DFT results

Crystal, Space group, System, Method, Remark, Surface energy γ [J m⁻²]
Fe2Pt3(0 1 0) surface, Fdd2, Pt termination above Fe, DFT-r2SCAN, -, 1.93
YScZn2Sn2, P63/mmc, "(10-10) surface, ending in 0.5 Sc (out of YSc) over Zn (out of ZnSn), Sn (out of ZnSn), YSc0.5 (out of YSc) and ZnSn", DFT-r2SCAN, -, 1.34
CrV3O9, C2/c, "(100) surface, ending in half a plane of Cr over O", r2SCAN+U, -, 0.89
Ba3SrRu2O9(0 1 0) surface, C2/c, half a plane of Ba2Sr2 termination above O, DFT-r2SCAN, -, 0.92
cubic V3Si(1 1 1) surface, -, half a plane of V termination above Si, DFT-r2SCAN, -, 2.62
Sr2ZrTiO6(1 0 0) surface, I4/m, O termination above O and Sr2ZrTiO2, DFT-r2SCAN, -, 1.21
CuMg2O3(2 0 -1) surface, C2/m, O termination above Mg, DFT-r2SCAN, -, 1.35
Ca2MgPt2(0 1 1) surface, Immm, half a plane of Mg termination above Pt, DFT-r2SCAN, -, 1.04
Ba3Al2N4(1 0 0) surface, Pnna, 2 Ba termination above 2 N and 2 N, DFT-r2SCAN, "The ionisation energy lies outside the usual range, so it may be wrong", 0.93
Ag2Sn3Se4(0 0 1) surface, C2/m, Ag termination above Se, r2SCAN+rVV10, -, 0.48
Heusler Ni2MnSn, Fm-3m, "(111) surface, ending in half a plane of Mn over Ni", DFT-r2SCAN, -, 1.67
MgIrAsO6(10-12) surface, P-31c, 2 O termination above O, DFT-r2SCAN, -, 0.92
BaOs2P2(1 0 1) surface, I4/mmm, half a plane of Ba termination above Os, DFT-r2SCAN, -, 1.62
X1-Y2SiO5(1 0 0) surface, -, O termination above YO, DFT-r2SCAN, -, 0.81
HfCo6Ge6(0001) surface, P6/mmm, half a plane of Ge termination above Ge, DFT-r2SCAN, -, 1.77
Mn3GeC, Pm-3m, "(111) surface, ending in half a plane of C over Mn3Ge", DFT-r2SCAN, -, 1.64